The complex formed by a Sc substitutional on Si and a Mg substitutional on Si (Sc(Si)–Mg(Si)) in 4H-carborundum in P6₃mc, No. 186 (4H polytype, charge -1, spin 1, on the hexagonal site of Si and the quasi-cubic site of Si, about C1 symmetry, nucleus: Si with 4 C at 1.85 to 1.89 Å, 3.44 Å from the atom with the most spin) was studied in DD-PBE0 on HSE06 geometries (remark: the ground state is unsure), where its spin-up minus spin-down electron count in the atom's Voronoi cell equals 0.004 electrons.
The complex formed by a S substitutional on O and an Al substitutional on Hf (S(O)–Al(Hf)) in monoclinic hafnium(IV) oxide (charge 0, spin 1/2, on the O site with 3 Hf at a mean 2.08 Å, about C1 symmetry, nucleus: Hf with 7 O at 2.04 to 2.27 Å, 3.53 Å from the atom with the most spin) was studied in PBEsol on HSE06 geometries (remark: this charge is never the stable one), where its spin-up minus spin-down electron count in the atom's Voronoi cell equals 0.000 electrons.